Calculations on NH₃ on clean Co(0001) (molecular adsorption, coverage 1.19 nm⁻²) with vdW-DF2 yield a shortest bond from adsorbate N to surface Co of 2.18 Å.